{"compound": "MgO", "system": "defect pair of a H interstitial defect and Mg-site B (H_{i}–B_{Mg})", "method": "HSE06", "net magnetic moment of the defect with charge +2 [μB]": 0, "net magnetic moment of the defect with charge 0 [μB]": 0}
{"compound": "β-Ga2O3", "system": "defect pair of O-site N and O-site Cl (N_{O}–Cl_{O})", "method": "HSE06", "net magnetic moment of the defect with charge +2 [μB]": 0, "net magnetic moment of the defect with charge +1 [μB]": 1, "net magnetic moment of the defect with charge 0 [μB]": 0}